Within DFT (PBEsol), a freestanding sheet of molybdenum(IV) telluride (MoTe<sub>2</sub>) (uniaxial strain ε<sub>xx</sub> = +1.2%, x ∥ shortest lattice vector) is found to have a lowest zone-center optical phonon frequency (negative if imaginary) of 117.7 cm⁻¹.
hcp cobalt metal in P6<sub>3</sub>/mmc, no. 194 (+1.6% biaxial strain in (0001), no Poisson relaxation) was studied in DFT (PBE), where its lowest zone-center optical phonon frequency (negative if imaginary) equals 144.7 cm⁻¹.
Within SevenNet-l3i5 (machine-learned potential), VMo2N3 in R32 is found to have a lowest zone-center optical phonon frequency (negative if imaginary) of 61.26 cm⁻¹.
Zn2SnSiO6 in R3 was studied in MACE-MPA-0 (machine-learned potential), where its lowest zone-center optical phonon frequency (negative if imaginary) equals 95.14 cm⁻¹.